First-principles data

With PBE, we obtain for Pb2HfTiO6 (Pmm2) a theoretical density of 8.785 g/cm^3, an average nearest-neighbor distance ⟨d$_{NN}$⟩ of 2.054 angstrom, a unit cell dimension a of 4.054 angstrom, a unit-cell edge length b of 8.011 angstrom and an average Hf-site bond length (5 nearest neighbors) of 2.058 angstrom.